Computed values

Q: What does r2SCAN give for interstitial Si in cubic BAs in F-43m (neutral) (remark: its structure depends on the supercell's size)?
A: The distance between Si and its nearest B neighbour is 1.88 angstrom, the bond-stretching force constant k between Si and its nearest B neighbor is 16.3 eV/Å², the 2nd shortest Si-B interatomic distance around Si is 1.93 angstrom, the radial Si–B force constant k_r (2nd closest neighbouring B atom) is 13.0 eV/Å², the distance between Si and its nearest As neighbour is 2.11 angstrom and the bond-stretching force constant k between Si and its nearest As neighbor is 21.1 eV/Å².